Calculated properties

- perovskite compound SrTiO3, (111) film clamped to the lattice of CaRuO3, space group P-1, pseudocubic axes a ≤ b ≤ c: r2SCAN+rVV10 (remark: not checked against measurements) lattice constant a 3.853 Å, lattice constant b 3.864 Å, lattice constant c 3.866 Å, volume per formula unit 57.51 Å³, mean bond angle at the anions that join octahedra 171.2 degrees, largest deviation of a cell angle from 90° 1.4 degrees
- Ca-doped SrZrO3 perovskite (6 Ca replacing Sr per 8 f.u.), single quasirandom supercell, fully relaxed at zero pressure, P21/m phase, pseudocubic lattice parameters a ≤ b ≤ c: PBEsol (remark: not checked against measurements) lattice constant a 4.011 Å, lattice constant b 4.017 Å, lattice constant c 4.025 Å, volume per formula unit 64.83 Å³, mean bond angle at the anions that join octahedra 147.2 degrees, largest deviation of a cell angle from 90° 1.6 degrees